Simulation summary

| compound | space group | theory | result |
|---|---|---|---|
| ordered FeAs0.5P1.5 | Pm | r2SCAN | 46 component of the elastic stiffness tensor in Voigt notation -3.0 GPa |
| In2Te3 | Imm2 | r2SCAN+rVV10 and r2SCAN | 11 component of the elastic stiffness tensor in Voigt notation 55.7 GPa; 12 component of the elastic stiffness tensor in Voigt notation 7.1 GPa; 13 component of the elastic stiffness tensor in Voigt notation 17.3 GPa; 22 component of the elastic stiffness tensor in Voigt notation 50.3 GPa; 23 component of the elastic stiffness tensor in Voigt notation 18.5 GPa; 33 component of the elastic stiffness tensor in Voigt notation 33.9 GPa |